According to B3LYP-D4/C-PCM with no outer waters, aqueous-phase [Fe(C2H3O3)(H2O)4]2+ (octahedral, sextet, ligand bound by 1 alcohol O and 1 carboxyl O, protonated at carboxyl O; ligand, in any protonation state: glycolate) has a bond length from Fe to the ligand's alcohol O of 1.849 Å, a length of the bond between Fe and the carboxyl O of the ligand of 2.144 angstrom, a min. Fe–water bond length of 2.066 angstrom and a greatest iron–oxygen bond length to an aqua ligand of 2.102 angstrom.